Computed values

[HSE06+D3] trigonal Bi4P2Se3 in P-3m1, at the lattice parameters of Bi4As2Se3: computed smallest direct gap = 0.827 eV
[SCAN+rVV10] rhombohedral MgAl2GeO6 in R3, at the lattice parameters of MgAl2SnO6: computed smallest direct gap = 4.547 eV